Simulation summary

Mo3Al [Pm-3n], Sb solute, rich limits set by the pure elements or spontaneous vacancies, ignoring other compounds by DFT (r2SCAN) (remark: this method missed its lab check; this route is in doubt) -> equilibrium activation energy for diffusion by the Mo vacancy mechanism, relative to its most stable site (Mo-rich limit) 7.67 eV, equilibrium activation energy for diffusion by the Mo vacancy mechanism, relative to its most stable site (Al-rich limit) 5.96 eV
MoC [P-6m2], La solute, rich limits set by the pure elements or spontaneous vacancies, ignoring other compounds by DFT (r2SCAN) (remark: this method missed its lab check; this route is in doubt) -> equilibrium activation energy for diffusion by the Mo vacancy mechanism, relative to its most stable site (Mo-rich limit) 7.61 eV, equilibrium activation energy for diffusion by the Mo vacancy mechanism, relative to its most stable site (C-rich limit) 7.18 eV